aqueous oxidation of the Si-Si bond of Si(OH)-Si across the dimer of a nine-atom cage cut from Si(100) and capped with H (a cluster model of silicon) by H2O2, 3 further explicit waters, etchant at 1 mol/L, multistep oxidation by ωB97M-V/C-PCM//B3LYP-D4 (remark: this method missed its lab check; in ωB97M-V/SMD it lies below a neighboring minimum, so is no barrier from that side) -> free energy of TS1 (Si–O formation with H transfer) relative to the isolated reactants at 25 °C 75.4 kJ mol⁻¹
alpha-GaN, point defect N_Ga, charge +3, spin 1/2, about Cs symmetry, nucleus: N with 3 N at 1.30 to 1.39 Å, part of the defect, 2.92 Å from the atom with the most spin by DFT-HSE06 -> ¹⁴N isotropic hyperfine coupling constant 1.56 MHz, b(¹⁴N) in A∥ = a + 2b 0.58 MHz, ¹⁴N quadrupole coupling constant e²qQ/h -0.47 MHz, asymmetry of the EFG tensor 0.81, site spin magnetisation (Voronoi-cell integration) 0.011 electrons, s-projected spin magnetization within the atom's PAW sphere 0.001 electrons
t-ZrO₂, point defect Ba_Zr by DD-RSH-CAM -> closest barium–oxygen distance, charge state 0 2.46 Å, magnitude of the Ba displacement from its lattice site for defect charge 0 0.22 Å, closest barium–oxygen distance, charge state -2 2.46 Å, magnitude of the Ba displacement from its lattice site for defect charge -2 0.01 Å
the gas-phase dissociative electron attachment e⁻ + Nb(O)Me3 → NbMe3⁻ + O by CCSD(T)//ωB97X-D3(BJ) (remark: not checked against measurements; some of this molecule's thresholds have a large triples correction) -> thermochemical onset at 0 K 7.48 eV
WS₂ monolayer on a polar CuGaP₂Se₆ monolayer, 2×2 on 1×1 cells, the polar layer strained to fit, the polar layer's dipole towards WS2, which lies on its side with the Cu by optB86b-vdW (remark: not checked against measurements) -> vacuum-aligned VBM (upper-side vacuum) -5.613 eV, conduction band edge with respect to the vacuum level above the slab -4.644 eV
2H-WS2 (P63/mmc), interstitial Co, with the pure elements as reservoirs by DFT-HSE06 (remark: a lower state may be missing; a hybrid suits this metal reservoir poorly; not checked against measurements) -> midgap formation energy 1.28 eV, preferred defect charge q with the electron chemical potential at mid-gap 1 e, ΔE_f(q = +1) with the Fermi energy at the VBM 0.48 eV, ΔE_f(q = 0) with the Fermi energy at the VBM 1.56 eV, ΔE_f(q = -1) with the Fermi energy at the VBM 2.97 eV
Ge–O bond cleavage in Ge(OGeH₃)(OH)₂-OGeH₃ (a cluster model of GeO₂) by HCl in aqueous solution, 3 further explicit waters, etchant at 1 mol/L, its parts already together, associative path by ωB97M-V/C-PCM//B3LYP-D4 (remark: this method missed its lab check) -> free energy of the pre-reaction complex with respect to the isolated reactants at 25 °C 13.3 kJ mol⁻¹, free energy of TS1 (Ge–Cl formation with H transfer) relative to the isolated reactants at 25 °C 4.5 kJ mol⁻¹, ΔG(separated reactants → intermediate adduct) at 25 °C -1.7 kJ mol⁻¹, G_rel(TS2) at 25 °C (Ge–O bond rupture, isolated reactants = 0) 12.3 kJ mol⁻¹, Gibbs energy ΔG of the post-reactive complex relative to the reactants at infinite separation (25 °C) 13.1 kJ mol⁻¹
aqueous cleavage of the Si-N bond of Si(NH2)3-N(SiH3)2 (a cluster model of silicon nitride) by water (helped by NH4⁺), 3 further explicit waters, etchant at 1 mol/L, associative path by LC-ωPBE-D3(BJ)/SMD//B3LYP-D4 (remark: this method missed its lab check) -> free energy of the pre-reaction complex with respect to the isolated reactants at 25 °C 16.1 kJ mol⁻¹, free energy of TS1 (Si–O formation with H transfer) relative to the isolated reactants at 25 °C 41.8 kJ mol⁻¹, Gibbs free energy of the first intermediate (adduct) relative to the separated reactants at 25 °C -7.3 kJ mol⁻¹, G_rel of the 2nd TS (H transfer, 25 °C, reference: reactants at infinite separation) -0.9 kJ mol⁻¹, ΔG(IM2) relative to isolated reactants (adduct, T = 25 °C) -34.2 kJ mol⁻¹, Gibbs free energy of TS3 (Si-O bond formation) relative to the separated reactants at 25 °C 15.8 kJ mol⁻¹
4H-SiC(0001) with each outermost Si capped by one OH, reacted 1,3-dimethylimidazol-2-ylidene (turned into C5H9N2 (with H from the slab, with no bond to the surface)), coverage 1.02 per nm² by r2SCAN on r2SCAN+rVV10 geometries (remark: an idealized termination; other products may be lower) -> ΔVL on adsorption with respect to the adsorbate-free substrate -2.16 eV
In-Zn-O in the amorphous phase (In:Zn at. ratio 1:5), Zn atom (bonded to 5 O at 2.01 to 2.33 Å), defect-free, quenched sample 2 by DFT-r2SCAN (remark: such values missed their lab check; a learned potential made the glass) -> C_Q(⁶⁷Zn) -11.0 MHz, asymmetry η_Q of the quadrupole coupling tensor 0.74
SiH(NMe2)3 adsorbed on Si(110), with one H on each top Si atom, coverage 0.80 per nm², intact by r2SCAN+rVV10 (remark: not checked against measurements) -> adsorption energy (negative if bound) -0.52 eV
β-Si3N4(0001) with 6.0 NH2 and 6.0 NH per nm², band of the N-H stretch of weakly hydrogen-bonded NH bonded to two Si (one mode per cell) at the reacting site before the step N-H* + SiH3(NiPr2) → N-SiH3* + HNiPr2, 1.5 nm² cell by DFT-PBEsol -> average length of the stretching bonds 1.040 Å